CuAlTe2 (I-42d), (110) surface, 6.4 Å film by DFT-PBEsol => VBM depth below vacuum 5.1 eV
ZnSe, (110)-oriented slab, about 8 Å thick, with S for the outermost Se by DFT-PBEsol => VBM depth below vacuum 5.8 eV